DFT results

1. RbClO3 in R3m: HSE06 hybrid DFT calculated smallest direct band-gap energy Eg,dir 7.16 eV, D_calc 2.99 g/cm³, energy above the lowest-energy combination of other phases 150 meV/atom; vs experiment: density = 3.19 g/cm³ (hexagonal)
2. Ca2ZnGe3 in P63/mmc: r2SCAN meta-GGA D_calc 4.52 g/cm³, energy above the lowest-energy combination of other phases 17 meV/atom, E_coh per atom 3.45 eV/atom, density of states at the Fermi level 0.11 per eV per atom
3. La2Al in I4/mcm: GGA-PBE D_calc 5.62 g/cm³, energy above the lowest-energy combination of other phases 49 meV/atom, E_coh per atom 4.19 eV/atom, density of states at the Fermi level 1.16 per eV per atom
4. Lu2(O2)F4 in P-1: r2SCAN meta-GGA enthalpy of formation -3.57 eV/atom
5. TiOBr2 in Imm2: r2SCAN meta-GGA magnetic moment 0.00 μB/atom
6. In2ZrBr6 in Fm-3m: r2SCAN meta-GGA D_calc 4.49 g/cm³, energy above the lowest-energy combination of other phases 15 meV/atom, E_coh per atom 3.30 eV/atom
7. In3AlTeSe5 in Pm: r2SCAN+rVV10 enthalpy of formation -0.66 eV/atom
8. germanium difluoride in P212121: r2SCAN meta-GGA optical dielectric constant calculated with r2SCAN 2.89